According to r2SCAN+rVV10, RuAs3O7 [Cmcm] has a maximum local magnetic moment of 0.64 μ_B, a spontaneous magnetization of 0.00 T, a magnitude of the spin polarization at the Fermi level of 0.00 % and a magnetic energy difference ΔE = E_other − EFM (lowest-energy other order) of -40 meV per magnetic atom.

At the r2SCAN meta-GGA level, NbSc7B24O48 [P1] (remark: the magnetic order is undecided) shows a maximum local magnetic moment of 0.99 μ_B, a spontaneous magnetization of 0.03 T and a magnetic energy difference ΔE = E_other − EFM (lowest-energy other order) of 0.0 meV per magnetic atom.